Computed values

| crystal | space group | system | theory | result |
|---|---|---|---|---|
| chromium gallium oxide (CrGaO₃) | R32, #155 | +1.5% biaxial strain parallel to (0001) | DFT-PBEsol | electron band mass 2.83 m0 |
| ordered Sn₀.₂₅Ge₀.₇₅ | P6₃mc, #186 | -0.5% biaxial strain parallel to (0001) | DFT-PBEsol | minimum optical phonon frequency ω_min at the Γ point (imaginary modes negative) 37.42 cm^-1 |
| hafnium zirconium carbide (Hf₂ZrC₃) | Cmmm, #65 | - | DFT-PBE | crystal density 10.54 g/cc; average nearest-neighbor distance ⟨dNN⟩ 2.329 Å; unit cell dimension a 4.668 Å; lattice constant b 14.00 Å; lattice constant c 4.668 Å |
| diamond (carbon) | - | under uniaxial strain of -0.5% in the [110] direction | DFT-r2SCAN | strain energy 0.527 meV per atom; longitudinal stress in uniaxial tension (+) or compression (−) -6.044 GPa |